First-principles data

formula  case  functional  Mn–Cl Wiberg BO  Mn–OH Wiberg bond index  Mn–OH₂ bond order (Wiberg)
[MnCl(OH)(H$_2$O)$_4$]⁺(aq)  six-coordinate octahedral, quintet spin state  ωB97M-V/SMD//B3LYP-D4 with no outer waters  0.49  0.70  0.21